[DD-PBE0] an interstitial O2 molecule in amorphous In-Zn oxide (In:Zn = 1:5), at a site beside a void where it rests at charge -1 as a superoxide ion, with O bonded to Zn at 2.11 Å, Zn at 2.12 Å, and O bonded to Zn at 2.22 Å (remark: a learned potential made the glass; not checked against measurements, and a related check on crystals missed; one site in one model): transition level ε(-1/-2) measured down from the CBM = 0.51 eV
[r2SCAN+rVV10] AlN (wurtzite), Ge content 12.5% of cation sites, compensating cation vacancies 4.17% of cation sites, σ = 0, Al₄₀Ge₆N₄₈ SQS (one configuration), homogeneous P reversal, wurtzite → h-BN-like → inverted wurtzite (remark: this method missed its lab check; real films switch at far lower fields): intrinsic coercive field for forward switching, from the steepest slope of the energy path = 30.6 MV/cm, intrinsic E_c from the steepest slope of the path (backward) = 29.0 MV/cm
[r2SCAN+rVV10] (101̄0) slab in vacuum with 6 cation layers cleaved from bulk wurtzite AlN (space group P6_3mc), 2×1 slab, coverage of 3 H₂O per 31 Å² on each face (remark: not checked against measurements; some molecules are loosely bound and turn easily; sensitive to the arrangement of H; the k-mesh can miss a band edge): average ionization potential of the two surfaces = 5.37 eV, electron affinity averaged over both surfaces = 1.63 eV, calculated E_gap (counting any surface states) = 3.74 eV
[r2SCAN-D4//PBE0-D3(BJ)] the gas-phase reaction Zr(NMe2)3(OAc) → Zr(NMe2)3 + OAc (remark: not checked against measurements; the functionals disagree widely): bond dissociation enthalpy, ΔH_298 = 505.4 kJ mol⁻¹
[RPBE//rev-vdW-DF2] MoOCl₄* + SiI₃* → MoOCl₃* + SiClI₃* on Mo₃Si(110) (Si termination): activation barrier from reactants adsorbed at infinite separation = 1.69 eV
[optB88-vdW//r2SCAN+rVV10] methyl-functionalized amorphous SiO₂ (model of SiOCH) with 2.8 Si-CH₃/nm² and 1.4 OH/nm², inhibitor layer of (dimethylamino)dimethyl(3,3,3-trifluoropropyl)silane (bound by SiMe2(C2H4CF3)(NMe2) + H* → SiC5H10F3* + C2H7N), lateral cell area: 1.45 nm² (remark: r2SCAN+rVV10 missed its lab check on layers' densities and losses; another form might fill its gaps; one patch of a glass that a learned potential made; the slab may have a lower form): reaction energy per molecule for raising the grafting density from 0 to 0.7 nm⁻² = -1.39 eV, reaction energy per molecule for raising the grafting density from 0.7 to 1.4 nm⁻² = 0.12 eV
[HSE] ZrO2/SiO2 on Si(001), O atom (bonded to 4 Zr at 2.04 to 2.79 Å; 0.6 Å into the amorphous ZrO2 from the SiO2/ZrO2 interface nearest the channel's upper face) in a stack (remark: one small model of the interface): ground-state intrinsic atomic orbital (IAO) charge on the oxygen atom = -0.77 e
[r2SCAN-D4//ωB97X-D3(BJ)] reaction SiH(OH)₃(g) + e⁻ → SiH(OH)₂⁺(g) + OH⁻(g) + e⁻ (remark: not checked against measurements): minimum energy thermochemically required for the reaction at 0 K = 10.91 eV
[RPBE//rev-vdW-DF2] CO* on the N-terminated ε-TaN(101̄1) surface (remark: the same calculation in rev-vdW-DF2 missed its lab check): E_ads (negative if bound) = -1.22 eV, energy of formation from CH₄(g), H₂O(g) and H₂(g) = 1.50 eV
[G0W0@r2SCAN + r2SCAN relaxation energies] ZnO, Ni in an interstitial position (Niᵢ) (remark: a lower state may be missing; less sure for a partly filled d or f shell; a charge may not be stable; the host's gap may be too narrow; a doubtful quasiparticle; not converged with the cell's size; not checked against measurements): transition level ε(+1/0) measured from the VBM = 2.99 eV
[harmonic transition-state theory on RPBE//rev-vdW-DF2] bond-breaking step that turns adsorbed CH₃CH(CH₃)CH₃ into adsorbed CH₃CH(CH₂)CH₃ plus hydrogen adatom on Al/Ir-terminated IrAl(110) (remark: the reactant is unbound in this method, so this means little): 200 °C forward rate constant, log10(k/s⁻¹) = 4.2, 300 °C forward rate constant, log10(k/s⁻¹) = 5.7, 400 °C forward rate constant, log10(k/s⁻¹) = 6.7
[TASK on r2SCAN geometries] Ge-doped 3C-SiC (F-43m) with 3.7% of the Si sites substituted (1.8×10²¹ cm⁻³), neutral dopants in a periodic supercell, undoped r2SCAN lattice parameters, without SOC (remark: not checked against measurements): change in VBM energy due to doping, with the host atom cores as reference = 0.019 eV, fraction of spectral weight preserved at the valence band edge = 98 %, Ge-projected weight of the valence-band edge = 1.8 %, ΔE_CBM (doped minus undoped, host cores aligned) = 0.027 eV, spectral weight P_Km(k) of the conduction band edge state = 99 %, CBM weight on Ge = 3.0 %
[B2GP-PLYP-D3(BJ)//ωB97X-D3(BJ)] the gas-phase ion-pair formation e⁻ + HfCl3(OPh) → HfCl2(OPh)⁺ + Cl⁻ + e⁻ (remark: not checked against measurements): minimum energy thermochemically required for the reaction at 0 K = 8.89 eV
[LAK ΔSCF on r2SCAN geometries] amorphous mixed oxide of indium, gallium and zinc in the atomic proportions 1:2:1, O atom (neighbours Ga at 1.87 Å (which has 5 O), Zn at 1.92 Å (4 O), In at 2.04 Å (5 O); 2.71 Å from the defect) at an O vacancy (charge 0; the missing O was bonded to 1 In and 2 Ga; nearest metals In at 1.6 Å, Ga at 1.7 Å, Ga at 2.1 Å, Ga at 3.5 Å and Ga at 3.7 Å) (remark: not checked against measurements; a learned potential made the glass): O 1s core-level binding energy shift relative to the O average in the defect-free film = -0.66 eV
[r2SCAN+rVV10] a-HfO₂ with an OH site density of 6.7 sites/nm², reaction Hf(NMe2)4 → HfC8H24N4(H)* (in which the surface's O-H bond parts, with what it took from the surface in brackets; Hf(NMe2)4 = tetrakis(dimethylamido)hafnium) at a full inhibitor layer of chlorotrimethylsilane (bound by SiMe3Cl + H* → SiC3H9* + HCl; 2.5 per nm²), lateral cell area: 1.19 nm² (remark: one patch of a glass that a learned potential made): reacting N-H distance at the transition state = 1.32 Å, reacting O-H distance at the transition state = 1.21 Å
[r2SCAN+rVV10] amorphous Al2O3 with 7.2 OH per nm², reaction Ru(chd)(CO)3 → Ru(chd)(CO)2* + CO (Ru(chd)(CO)3 = tricarbonyl(1,3-cyclohexadiene)ruthenium), 1.11 nm² cell (remark: one patch of a glass that a learned potential made; other bonds change too; the slab has a lower form): d_TS(Ru–O) of the bond formed in the reaction = 2.68 Å, d_TS(Ru–C) of the bond cleaved in the reaction = 2.37 Å, lower bound on the saddle-point imaginary frequency = 101 cm^-1, ZPE correction to the transition-state energy, relative to the separated reactants = -0.02 eV